DFT results

crystal  symmetry  case  method  remark  result  lab value
cubic AlSb  -  -  PBE  -  computed lowest direct bandgap 1.531 eV  smallest direct gap 2.15 eV
Si5GeC6  P31m  -  PBEsol  -  computed energy band gap 0.5 eV  -
Cu2SnS3  Cc  (010) surface, 11.6 Å film  r2SCAN  -  computed energy band gap 0.3 eV  -
Mg4PBr5  P-62m  (10-10) surface, 20.4 Å film  r2SCAN  -  ionization potential 5.7 eV  -
In6NP5  P2  neutral missing In atom (VIn) (next to 1 N), 24-atom cell, from the pure elements  AM05  doubtful: it includes the strain energy of another functional's geometry  energy of formation 4.2 eV  -
Ni3Sn  P63/mmc  (0001) surface, 10.5 Å film  WC  doubtful  density of states N(E) averaged over approximately EF ± 0.2 eV 0.846 states/eV per atom  -
antiperovskite Ca3SnO  Pm-3m  -  PBE  -  a-axis length 4.848 angstrom; mass density 3.714 g/cc; ⟨dNN⟩ 2.625 angstrom; mean interatomic distance between tin and its 12 nearest neighbouring atoms 3.428 angstrom  a = 4.834 Å (antiperovskite)
Ga3N2P  P63mc  C replacing N (CN) (site 1 of 2), 8.33% C  PBEsol  -  a-axis length 3.365 angstrom; unit cell dimension c 17.09 angstrom; mean dopant-site bond length (CN = 4) 1.986 angstrom; atomic volume change ΔΩ/Ω0 -0.101 %  -
Ba2CaMoO6  I4/m  neutral missing O atom (VO) (6-fold site), 30-atom cell  PBE  doubtful: the moment doesn't fit the electron count, so bands are partly filled on this k-mesh  net magnetic moment of the simulation cell (spin only) 1.861 μ_B; largest on-site spin moment 0.257 μ_B  -
GaNbO4  C2/m  (100) slab, 17.9 Å film  PBEsol  -  ⟨dNN⟩ 1.890 angstrom; vertical distance between the film's topmost and bottommost nuclei 16.47 angstrom; minimum atomic pair distance r_min 1.779 angstrom  -
Zn3SSeTe  P3m1  neutral missing Zn atom (VZn) (next to 3 Se and 1 Te), under +0.75% of biaxial strain in the (0001) plane (on the ordered crystal's own axes), 24-atom cell  PBE  -  mean outward relaxation of the nearest neighbours around the defect -0.134 angstrom; largest atomic shift in the host crystal 0.236 angstrom  -
CuPt-ordered In2PAs  -  (11-20) slab, 4.2 Å film  PBE  doubtful: it includes the strain energy of another functional's geometry  specific surface energy 0.4 J/m²  -
Ge3SiO8  P2/m  -  HSE06  -  computed largest spacing between adjacent energy levels near the Fermi level 3.697 eV; computed energy gap between occupied and unoccupied states 3.697 eV  -
Ga2Al2PNSb2  P2  -  optB86b-vdW  -  density of states N(E) averaged over approximately EF ± 0.4 eV 0.243 states/eV per atom  -
InGaAsSb  P3m1  neutral missing Ga atom (VGa) (next to 4 As), 32-atom cell, from the pure elements  PBE  -  energy of formation 2.5 eV  -
BC2N  P2221  (110) slab, 7.7 Å film  PBE  doubtful: it includes the strain energy of another functional's geometry  specific surface energy 2.9 J/m²  -